DFT results

## α-In$_{2}$Se$_{3}$/α-In$_{2}$Se$_{3}$ bilayer (top layer fourfold side down, bottom layer fourfold side up) undergoing interlayer translation from AcBbA BcCaB to AcBbA CaAbC, 0.5 GPa out-of-plane compression, bottom-to-top site notation, anions capitalized
rev-vdW-DF2 results
remark: not checked against measurements; a layer's own planes slip at some shifts, so it may keep its form only by symmetry; sensitive to the choice of valence shells
energy of a shear domain wall (Frenkel-Kontorova model): 0.707 eV/nm
energy of a tensile domain wall (Frenkel-Kontorova model): 1.277 eV/nm
width of a tensile domain wall (Frenkel-Kontorova model): 5.51 nm